Calculations on Na5EuNbP4 (Cc) with r²SCAN yield a net magnetic moment μ of 0.6 Bohr magnetons per atom.
Calculations on KEuP4O12 (P21/c) with r²SCAN yield a net magnetic moment μ of 0.3 Bohr magnetons per atom.
With r2SCAN+U, we obtain for K2NiF4-type Rb2NiF4 a net magnetic moment μ of 0.0 Bohr magnetons per atom.
Calculations on TiTa (P21/m) with r²SCAN yield a net magnetic moment μ of 0.0 Bohr magnetons per atom.
Calculations on La3Pt6Ga2 (Im-3m) with r²SCAN yield a net magnetic moment μ of 0.1 Bohr magnetons per atom.
Calculations on NiAuSe2 (P6_3/mmc) with r²SCAN yield a net magnetic moment μ of 0.0 Bohr magnetons per atom.
With r2SCAN+U+rVV10, we obtain for VF4 (Cmmm) a net magnetic moment μ of 0.2 Bohr magnetons per atom.
With r²SCAN, we obtain for MnPt4Cu (P2_1/m) a net magnetic moment μ of 0.0 Bohr magnetons per atom.
With r2SCAN+U, we obtain for Rb2PbPuBr8 (P2/m) a net magnetic moment μ of 0.3 Bohr magnetons per atom.
With r2SCAN+U, we obtain for Ag3FeBr2F6 (C2) a net magnetic moment μ of 0.2 Bohr magnetons per atom.
Calculations on Ti2RhCu3 (Fddd) with r²SCAN yield a net magnetic moment μ of 0.1 Bohr magnetons per atom.
With r²SCAN, we obtain for Mo2Ni5Pt5 (C2/m) a net magnetic moment μ of 0.0 Bohr magnetons per atom.
Calculations on CaYZnIn (P4mm) with r²SCAN yield a net magnetic moment μ of 0.1 Bohr magnetons per atom.
With r²SCAN, we obtain for LaPtCrO6 (P-31c) a net magnetic moment μ of 0.0 Bohr magnetons per atom.
Calculations on KLiFeBr4 (I-4) with r2SCAN+U+rVV10 yield a net magnetic moment μ of 0.0 Bohr magnetons per atom.
Calculations on BaCu2BS4 (I-42m) with r²SCAN yield a net magnetic moment μ of 0.1 Bohr magnetons per atom.